Computed values

| Crystal | Case | Functional | Remark | Axial ⁹¹Zr hyperfine coupling b (A∥ = a + 2b) [MHz] |
|---|---|---|---|---|
| baddeleyite (ZrO₂) | interstitial N atom (Nᵢ), charge -2, spin 1/2, about C1 symmetry, nucleus: Zr with 7 O at 2.10 to 2.44 Å and 1 N at 2.17 Å, 2.17 Å from the atom with the most spin | PBEsol on HSE06 geometries | this charge is never the stable one; the isotropic part lacks core polarization | -1.79 |